Simulation summary

Calculations on a Ga atom (bonded to 4 O; 3.64 Å from the defect) at an O vacancy holding two H (charge +2; as one H on metal and a hydroxyl; the missing O was bonded to 2 In and 2 Ga; nearest metals Ga at 1.8 Å, In at 2.0 Å, Ga at 2.4 Å, In at 2.6 Å and In at 3.7 Å) in a-InGaZnO4 (cooling rate 270 K/ps) with DFT-r2SCAN (remark: such values missed their lab check; a learned potential made the glass) yield a quadrupole coupling C_Q of ⁷¹Ga of -18.2 MHz and a field-gradient asymmetry η of 0.26.